Simulation summary

* RuNi4 [Immm, No. 71], (001)-oriented surface, 18.6 Å film: r²SCAN-L work function φ 4.21 eV
* NiAuSnSb, (11-20)-oriented film, about 10 Å thick (on the ordered crystal's own axes): HSEsol work function φ 4.71 eV
* PtSbSe [P2_13, No. 198], (001)-oriented surface, 6.3 Å film: SOGGA work function φ 4.64 eV
* USiS [P4/nmm, No. 129], (100)-oriented surface, 9.3 Å film: r2SCAN work function φ 3.63 eV
* Ti3TaIn2 [P-3m1], (11-20) surface, 9.3 Å film: r2SCAN work function φ 4.55 eV
* Zr2PtGe2 [P4/mbm, No. 127], (100)-oriented surface, 9.8 Å film: r²SCAN+SOC work function φ 3.54 eV
* TaNbMoP3 [Amm2, No. 38], (010)-oriented surface, 9.8 Å film: rev-vdW-DF2 (remark: doubtful: the cells may differ in a second way, such as a distortion that only some of them made, so their differences needn't come from the stated change) work function φ 4.47 eV
* La2YSb2 [P4/mbm, No. 127], (101)-oriented surface, 7.7 Å film: PBEsol work function φ 3.26 eV
* PdAuIn2 [P4/mmm, No. 123], (110)-oriented surface, 4.7 Å film: HSE06 (remark: doubtful: the k-mesh, or the interpolation on it, may be too coarse) work function φ 4.45 eV
* Ca2Pt2GaSn3 [Cm, No. 8], (010)-oriented surface, 4.4 Å film: PBEsol work function φ 3.91 eV
* SrMg2InGe [I4mm, No. 107], (100)-oriented surface, 4.5 Å film: LDA work function φ 2.72 eV
* VRh8, (100)-oriented film, about 8 Å thick ({110} on the underlying cubic axes), with Ir for the outermost Rh: HSE06 work function φ 4.74 eV
* Ca2LaN2 [R-3m, No. 166], (11-20)-oriented surface, 3.7 Å film: HSE06 work function φ 1.81 eV
* Pd5Sn [R32, No. 155], (10-10)-oriented surface, 8.3 Å film: HSE12s work function φ 4.79 eV
* CaMgCu [Pbcm], (100) surface, 17.1 Å film: vdW-DF2 work function φ 1.87 eV
* AgSeO3, 2D sheet: BLYP work function φ 5.62 eV